Simulation summary

Calculations on the (001) surface plane of ZnGaO4B (Pnma) with r2SCAN meta-GGA yield a surface energy γ of 1.0 J m⁻². With r2SCAN meta-GGA, we obtain for the (11-21) surface plane of TiSi3C4 (P3m1) (remark: may be polar) a surface energy γ of 2.6 J m⁻². Calculations on the (11-21) surface plane of AlB2-type lutetium diboride with r2SCAN meta-GGA yield a surface energy γ of 2.5 J m⁻². With r²SCAN+rVV10, we obtain for the (133) surface plane of VKCl6 (C2/c) a surface energy γ of 0.2 J m⁻².